tetragonal CuMg₂ScTe₄ [No. 82], (110) face / r²SCAN+rVV10 (remark: perhaps lowered by a distortion) / surface energy per unit area: 0.47 J/m2
tetragonal BaMgSbF [No. 129], (102) face / r²SCAN / surface energy per unit area: 0.47 J/m2
monoclinic Si₃O₃N₂ [No. 9], (201) face / r²SCAN (remark: may be polar) / surface energy per unit area: 2.28 J/m2
TiV2C3 [C2/m], (131) surface / r²SCAN / surface energy per unit area: 1.47 J/m2
NaDyTi2O6 [Pmn21], (100) surface / r²SCAN / surface energy per unit area: 1.31 J/m2
monoclinic Cd₄ZnBe₃S₈ [No. 7], (011) face / r²SCAN+rVV10 / surface energy per unit area: 0.61 J/m2
trigonal TlTiSbO₆ [No. 149], (0001) face, another cut / r²SCAN (remark: may be polar) / surface energy per unit area: 1.54 J/m2
trigonal Al₅As₃S₃ [No. 156], (0001) face / r²SCAN+rVV10 / surface energy per unit area: 0.13 J/m2
cubic Mg₃Ni₂ [No. 213], (111) face, no spin / r²SCAN / surface energy per unit area: 1.14 J/m2
triclinic Ca₁₃Pb₂Ti₁₅Tc₂O₄₈ [No. 1], (001) face / r²SCAN (remark: may be polar) / surface energy per unit area: 1.08 J/m2
monoclinic Na₁₃Ta₃W₂Se₂₀ [No. 9], (11-4) face / r²SCAN+rVV10 / surface energy per unit area: 0.28 J/m2
trigonal CoSc₂AsI₂ [No. 156], (01-13) face, no spin / r²SCAN+rVV10 (remark: may be polar) / surface energy per unit area: 0.71 J/m2
tetragonal LaPtN [No. 131], (001) face / r²SCAN (remark: perhaps lowered by a distortion) / surface energy per unit area: 0.92 J/m2
trigonal Al₇P₅Se₃ [No. 156], (11-20) face / r²SCAN+rVV10 / surface energy per unit area: 0.95 J/m2
YThBeAl2Si3 [P3m1], (01-12) surface / r²SCAN / surface energy per unit area: 1.11 J/m2
AgTi2O5 [Cmcm], (023) surface / r²SCAN / surface energy per unit area: 0.69 J/m2